Formula; System; Theory; Wiberg bond order from Cd to the ligand's OH; Lowest Wiberg bond order from Cd to hydroxide; Highest Wiberg bond order from Cd to hydroxide; Wiberg bond order from Cd to water
water-solvated [Cd(H2O2)(OH)2(H2O)2] complex; "distorted square pyramidal, singlet, ligand bound by 1 OH, protonated at O and coordinated O; ligand, in any protonation state: peroxide"; ωB97M-V/SMD//B3LYP-D4 with no outer waters; 0.04; 0.24; 0.29; 0.07